* sigma-IrTa$_{2}$(001): DFT (r2SCAN) vacuum work function 4.13 eV
* Ni5GeP [P4/mmm]: DFT (r2SCAN) average volume per atom 11.3 Å³/atom
* Fe$_{5}$Ga$_{2}$Si [C2/m, monoclinic]: DFT (r2SCAN) D$_{calc}$ 7.51 g cm⁻³, formation energy ΔE$_{cp}$ relative to the most competing phases 105 meV/atom, cohesive energy (E$_{coh}$) 4.27 eV atom⁻¹, density of states at the Fermi energy 0.49 per eV per atom
* CGeSc$_{3}$(110) [Pm-3m, cubic]: DFT (r2SCAN) surface formation energy 1.60 J m⁻²
* BeCaGd$_{2}$O$_{5}$ [Pna2$_{1}$, orthorhombic]: DFT (r2SCAN) (remark: the magnetic order is undecided) maximum atomic magnetic moment μ$_{max}$ 6.89 μ_B, magnetic polarization J 0.00 T, lowest energy among non-FM spin configurations, referenced to FM -2 meV per magnetic atom
* MgPd$_{2}$ [Pnma, orthorhombic]: RPBE energy of oxygen adsorption with the revised Perdew–Burke–Ernzerhof (RPBE) functional 0.48 eV, ΔE$_{ads}$(CO) at the RPBE level -1.44 eV, RPBE adsorption energy of O relative to that of CO 1.918 eV
* double perovskite Ba$_{2}$O$_{6}$SbY [Fm-3m, cubic]: DD-r2SCANH with spin-orbit coupling calculated band gap E$_{g}$ 7.01 eV
* Br$_{3}$PbRb [Pnma, orthorhombic]: hybrid DFT (HSE06) calculated band gap E$_{g}$ 3.61 eV
* Al2SeS2 [I41md]: DFT (r2SCAN) bulk modulus B$_{0}$ 33 GPa
* AuB$_{24}$O$_{48}$Sc$_{7}$ [C2, monoclinic]: DFT (r2SCAN) net magnetic moment μ 0.00 μB per atom
* CuGa$_{2}$Ti(101) [P4/mmm, tetragonal]: DFT (r2SCAN) vacuum work function 4.28 eV
* Pd$_{6}$YZr [P4/mmm, tetragonal]: DFT (r2SCAN) shear modulus 75 GPa, E 194 GPa
* Pd$_{2}$RuTa [P4/mmm, tetragonal]: DFT (r2SCAN) bulk modulus B$_{0}$ 254 GPa
* IMnO$_{2}$Sr [Cmcm, orthorhombic]: r2SCAN+U D$_{calc}$ 4.64 g cm⁻³, formation energy ΔE$_{cp}$ relative to the most competing phases -38 meV/atom
* ErFeO$_{3}$ orthoferrite: DFT (r2SCAN) shear modulus 90 GPa, E 235 GPa
* NaPSi [P6$_{3}$mc, hexagonal]: the study of doping limits (r2SCAN+rVV10, against HSE06's band edges) p-type doping limit relative to the valence band maximum -0.39 eV, n-type doping limit (E$_{CBM}$ − E$_{F}$) -0.21 eV, max(n-type doping limit below CBM, p-type doping limit above VBM) -0.21 eV